Computed values

compound & space group & system & method & remark & harmonic average of the effective mass of holes over crystal directions [m0] \\
\hline
AlGaO3 & R32 & - & DFT (LDA) & doubtful & 1.457 \\
Ge1 Sb2 Se2 Te2 & - & 2D form & TPSS & - & 0.404 \\
GeSiO4 & P321 & at 3 GPa & DFT-PBEsol & - & 2.079 \\
As2 In3 Li1 Se2 & P-4m2 & - & RPBE & - & 0.172 \\